MACE-MPA-0+D3(BJ) (machine-learned potential) gives rhombohedral PbGeO₃ (space group R32) a lowest optical-branch frequency at the BZ center (negative for an imaginary mode) of -31.65 cm⁻¹.